With DFT-r2SCAN, we obtain for a (001) film of Ru2Co3 (about 13 Å thick ({110} on the underlying cubic axes), with Pd for the outermost Ru) a work function of 4.38 eV. Calculations on the (110) surface of niobium(III) oxide (Nb2O3) in C2/c (8.8 Å slab) with r2SCAN+D3(BJ)-ATM yield a work function of 4.12 eV. Calculations on the Va(Sn)⁰ defect in a sheet of NbSn2S6 (supercell of 36 atoms) with SOGGA yield a work function of 6.40 eV. With r2SCAN+SOC, we obtain for YRhAu2(100) surface in I4/mmm (6.0 Å slab) a work function of 4.23 eV. With DFT-HSE06, we obtain for Nb5Ru(110) surface in P4/mmm (9.1 Å slab) a work function of 4.48 eV. With vdW-DF3-opt2, we obtain for the (11-20) surface of HfAgZn in P-6m2 (11.3 Å film) a work function of 4.78 eV. With r2SCAN+D3(BJ)-ATM, we obtain for the (110) surface of Hf5MoRu4 in P4/mmm (9.1 Å film) a work function of 4.43 eV. Calculations on Mg2Y3In(10-10) surface in P-3m1 (9.1 Å slab) with rev-vdW-DF2 yield a work function of 3.46 eV. With DFT-r2SCAN, we obtain for the Sn(Cu)⁰ defect in a sheet of Cu2SnBr6 (supercell of 36 atoms) (remark: doubtful) a work function of 5.35 eV. Calculations on Y3RhGa3Sn2(10-10) surface in P-62m (12.4 Å slab) with r2SCAN+SOC yield a work function of 3.41 eV. With DFT-HSE06, we obtain for PtZnIn(110) surface in F-43m (6.5 Å slab) a work function of 4.19 eV. Calculations on Ca4RhAg3(10-10) surface in R-3m (5.8 Å slab) with HSEsol yield a work function of 2.98 eV.